## pristine (101) facet of anatase TiO2, surface Ti atom (bonded to 5 O, and to O of the adsorbate; 0.8 Å below the adsorbate-free surface's top heavy atom) beside intact adsorbed CoCp(CO)2, coverage = 0.86/nm2
PBEsol ΔSCF on r2SCAN+rVV10 geometries results
remark: its lab check passed, but had no case like this; its calibration, in a metal, may not carry over; less sure, as electrons probably drifted into a level that the hole pulls down; less sure for a transition metal in a compound
core-level Ti 2p3/2 binding energy (from the vacuum level of the adsorbate-free surface, calibrated to one measured line): 462.95 eV

## clean TiN(100) slab, surface Ti atom (bonded to H and 5 N; 0.1 Å above the adsorbate-free surface's top heavy atom) beside the adsorbed product of the step BH3 → BH2* + H*, coverage = 0.86/nm2
r2SCAN ΔSCF on r2SCAN+rVV10 geometries results
remark: its lab check passed, but had no case like this; its calibration, in a metal, may not carry over; the product may have lower forms
core-level Ti 2p3/2 binding energy (from the Fermi level, calibrated to one measured line): 454.96 eV